r2SCAN+rVV10 predicts that a surface Zr atom (bonded to 6 O, and to F of the adsorbate; 1.1 Å below the adsorbate-free surface's top heavy atom; one of 3 alike) beside intact adsorbed WF6 on bare monoclinic ZrO2(-111) (coverage 0.75 per nm²) (remark: at best metastable, as a reacted form is lower) has a smallest bond length d(Zr–O) of 2.04 Å, a max. Zr-O bond distance of 2.30 Å and a length of the Zr-F bond to the adsorbed species of 2.30 Å.